At the r²SCAN+rVV10 level, SiF4 adsorbed on fluorinated monoclinic HfO2(001) with 7.6 bridging F per nm² (0.95 intact molecules per nm²) (remark: one of several forms of this termination; the surface is metastable, as it has a lower form; at best metastable, as a reacted form is lower in r2SCAN+rVV10) shows a shortest bond from adsorbate F to surface Hf of 2.23 Å, a shortest bond from adsorbate Si to surface O of 1.66 Å and a largest change in Si-F bond length on adsorption of 0.268 Å.